Computed values

lithium molybdenum oxide (LiMo2O4) (Imma, #74) was studied in r2SCAN+U+rVV10, where its site magnetic moment (max.) equals 1.66 μ_B, its magnetic polarization J equals 0.00 T and its energy of the lowest non-ferromagnetic order relative to the ferromagnetic state equals -116 meV per magnetic atom.

Within r2SCAN+rVV10, Ag2CdGeS4(032) (Pc, #7) (remark: perhaps lowered by a distortion) is found to have an E_surf of 0.47 J/m2.

The (11-21) face of Er-Rh-Sn compound ErRhSn (P-62m, #189) was studied in RPBE, where its DFT (RPBE) adsorption energy for H* equals -0.368 eV, its E_ads of CO (RPBE) equals -1.47 eV and its RPBE adsorption energy of H relative to that of CO equals 1.11 eV.

thorium tin selenide (ThSnSe) (P4/nmm, #129) was studied in HSE, where its calculated energy gap equals 0.00 eV.

Sc5N4 (R-3m) was studied in GGA-PBEsol, where its mean atomic volume equals 12.6 Å3/atom.

BaSr3Ti4O12 (P4/mmm) (element: O) was studied in r2SCAN+U, where its formation energy of a surface O vacancy equals 4.97 eV.

pyrite-type CdS2 (Pa-3, #205) was studied in r2SCAN+rVV10, where its Eb (hydrogenic donor) equals 58.5 meV, its donor Bohr radius equals 9.9 Å and its static permittivity εs in the screened Coulomb potential of a point charge equals 12.6.

MgNiO2 (P4/mmm) was studied in HSE, where its heat of formation equals -2.16 eV per atom.